First-principles data

Q: What does HSE06 give for interstitial F at the TiN(111)/4H-SiC(0001) interface (impurity sheet density 3.05×10¹⁴ cm⁻²) (remark: the contact is strongly strained; the reference site may not be converged; an idealized interface; the same calculation in r2SCAN failed its lab check on Si and Ge)?
A: The impurity segregation energy at the interface with respect to the 4H-SiC bulk is -1.98 eV, the energy to transfer the dopant from the TiN interior to the interface is -1.38 eV and the impurity energy difference between bulk TiN and bulk 4H-SiC, E(TiN) − E(4H-SiC) is -0.60 eV.

Task: estimate the r²SCAN result for Cl as an interstitial at the interface of Ti(0001) on 4H-SiC(0001) (0.76×10¹⁴ per cm²) (remark: the contact is strongly strained; an idealized interface; this method failed its lab check on Si and Ge).
Answer: impurity segregation energy at the interface with respect to the 4H-SiC bulk -10.80 eV and segregation energy relative to bulk titanium -0.21 eV

Task: estimate the r²SCAN result for Mg substituting for Ga at the NiAl(001)/GaAs(001) interface (impurity sheet density 1.56×10¹⁴ cm⁻²) (remark: the reference site may not be converged; a lone dopant may differ; an idealized interface; this method failed its lab check on Si and Ge).
Answer: energy to transfer the dopant from the GaAs interior to the interface -0.95 eV

Task: estimate the r²SCAN result for W-doped TiC(111)/4H-SiC(0001) interface (W on Ti site) (impurity sheet density 3.05×10¹⁴ cm⁻²) (remark: an idealized interface; this method failed its lab check on Si and Ge).
Answer: energy to transfer the dopant from the TiC interior to the interface -0.17 eV and electron Schottky barrier height shift, doped minus undoped -0.05 eV

Q: What does HSE06 give for CoSi2/Si(001) contact with the sevenfold interface structure and Sn dopant atoms on interfacial Si sites (impurity sheet density 1.69×10¹⁴ cm⁻²) (remark: the contact is strongly strained; a lone dopant may differ; an idealized interface; the same calculation in r2SCAN failed its lab check)?
A: The segregation energy relative to bulk silicon is -0.23 eV, the energy to transfer the dopant from the CoSi2 interior to the interface is -1.02 eV and the relative solute energy in bulk CoSi2 (solute in bulk Si taken as zero) is 0.78 eV.

Task: estimate the r²SCAN result for La in place of Ni at the interface of NiSi0.5Ge0.5(010) on Si0.5Ge0.5(001) (0.81×10¹⁴ per cm²) (remark: another sort of site lies lower; a nearly equal site gives another shift; an idealized interface; this method failed its lab check).
Answer: energy to transfer the dopant from the NiSi0.5Ge0.5 interior to the interface -2.20 eV and electron Schottky barrier height shift, doped minus undoped 0.00 eV

Task: estimate the r²SCAN result for In substituting for Ge or Si at the SiO2/Si0.75Ge0.25(001) interface (impurity sheet density 0.83×10¹⁴ cm⁻²) (remark: an idealized interface; this method failed its lab check).
Answer: energy to transfer the dopant from the Si0.75Ge0.25 interior to the interface -0.14 eV

Task: estimate the r²SCAN result for F in an interstitial site at the interface between Er3Si5(11-21) and the Si(001) substrate (impurity sheet density 0.42×10¹⁴ cm⁻²) (remark: an idealized interface; this method failed its lab check).
Answer: segregation energy relative to bulk silicon -2.67 eV, energy to transfer the dopant from the Er3Si5 interior to the interface -0.73 eV and electron Schottky barrier height shift, doped minus undoped 0.00 eV

Q: What does HSE06 give for Si in place of Ga or In at the interface of In0.5Ga0.5As on InP(001) (1.43×10¹⁴ per cm²) (remark: another sort of site lies lower)?
A: The energy to transfer the dopant from the In0.5Ga0.5As interior to the interface is 0.03 eV.

Q: What does r²SCAN give for N substituting for Ge or Si at the SiO2/Si0.75Ge0.25(001) interface (impurity sheet density 0.83×10¹⁴ cm⁻²) (remark: another sort of site lies lower; an idealized interface; this method failed its lab check)?
A: The energy to transfer the dopant from the Si0.75Ge0.25 interior to the interface is -1.56 eV and the upward shift of the SiO2 band edges relative to those of Si0.75Ge0.25 caused by the dopant is -0.08 eV.

Q: What does HSE06 give for N in place of C at the interface of SiO2 on 4H-SiC(0001) (1.74×10¹⁴ per cm²) (remark: a nearly equal site gives another shift; a lone dopant may differ; an idealized interface; this method failed its lab check)?
A: The impurity segregation energy at the interface with respect to the 4H-SiC bulk is -0.10 eV.

Task: estimate the r²SCAN result for Ge in place of Si at the interface of NiSi(212) on Si(001) (0.56×10¹⁴ per cm²) (remark: the contact is strongly strained; an idealized interface; this method failed its lab check).
Answer: segregation energy relative to bulk silicon -0.05 eV and energy to transfer the dopant from the NiSi interior to the interface -0.46 eV

Q: What does r²SCAN give for La in place of Ni at the interface of NiGe(101) on Ge(111) (0.9×10¹⁴ per cm²) (remark: another sort of site lies lower; an idealized interface; this method failed its lab check)?
A: The energy to transfer the dopant from the NiGe interior to the interface is -4.04 eV and the electron Schottky barrier height shift, doped minus undoped is -0.01 eV.

Q: What does HSE06 give for Si substituting for Al or Ga at the Al0.25Ga0.75N/GaN(0001) interface (impurity sheet density 2.85×10¹⁴ cm⁻²)?
A: The energy to transfer the dopant from the GaN interior to the interface is 0.04 eV, the energy to transfer the dopant from the Al0.25Ga0.75N interior to the interface is 0.01 eV and the impurity transfer energy from bulk GaN to bulk Al0.25Ga0.75N is 0.03 eV.

Task: estimate the r²SCAN result for B in place of Si at the interface of CoSi2(001) on Si(001), with half a plane of Co (1.69×10¹⁴ per cm²) (remark: another sort of site lies lower; the contact is strongly strained; an idealized interface; this method failed its lab check).
Answer: segregation energy relative to bulk silicon -0.25 eV, energy to transfer the dopant from the CoSi2 interior to the interface -1.23 eV and relative solute energy in bulk CoSi2 (solute in bulk Si taken as zero) 0.98 eV

Task: estimate the HSE06 result for CoSi2(001)/Si0.5Ge0.5(001) interface with interstitial F (impurity sheet density 1.62×10¹⁴ cm⁻²) (remark: another sort of site lies lower; the contact is strongly strained; a lone dopant may differ; an idealized interface; the same calculation in r2SCAN failed its lab check).
Answer: energy to transfer the dopant from the Si0.5Ge0.5 interior to the interface -1.35 eV, energy to transfer the dopant from the CoSi2 interior to the interface -1.99 eV and impurity transfer energy from bulk Si0.5Ge0.5 to bulk CoSi2 0.65 eV